DFT results

vanadium(IV) selenide (VSe$_2$) [P$\bar{3}$m1] by PBE+D3(BJ) (remark: not the ground state) -> near-Fermi-level density of states (DOS, window half-width ≈ 0.2 eV) 0.690 states/eV per atom, mean Fermi velocity ⟨v$_F$⟩ 3.274 10⁵ m/s, spin polarisation in the vicinity of the Fermi level -0.01 %, highest spin moment of any atom 0.359 μB
ordered W$_{0.5}$Mo$_{0.5}$ [P2$_1$/m] by DFT-LDA -> near-Fermi-level density of states (DOS, window half-width ≈ 0.2 eV) 0.550 states/eV per atom, mean Fermi velocity ⟨v$_F$⟩ 7.204 10⁵ m/s
Mg3 Sn1(0001) slab [P6$_3$/mmc], film 7.7 angstroms in thickness by r2SCAN+SOC (remark: doubtful) -> near-Fermi-level density of states (DOS, window half-width ≈ 0.2 eV) 0.562 states/eV per atom
HfTiGeSi3 [C2], (100) surface, 6.5 Å film by r2SCAN+D3(BJ)-ATM -> near-Fermi-level density of states (DOS, window half-width ≈ 0.2 eV) 0.495 states/eV per atom